First-principles data

crystal & space group & system & method & remark & result \\
\hline
MgO$_{8}$Si$_{2}$Zn$_{3}$ & Imm2 & gold atom occupying a magnesium lattice site (Au$_{Mg}$), sublattice concentration 1/4 & r²SCAN & - & total spin moment m$_{s}$ of the cell 1 Bohr magnetons; maximum site-projected spin moment 0.312 Bohr magnetons \\
AsCu$_{4}$ & I4/m & (110) facet, film 12.3 angstroms in thickness & GGA-PBEsol & - & workfunction 4.19 eV \\
CuIrS$_{2}$ & R$\bar{3}$m & - & OFR2 & doubtful: it includes the strain energy of another functional's geometry & E$_{form}$ -0.35 eV per atom \\
ordered CdS$_{0.6}$Te$_{0.4}$ & R3m & (11$\bar{2}$0) facet, film 4.3 angstroms in thickness & r²SCAN & - & surface energy per unit area 0.26 J/m² \\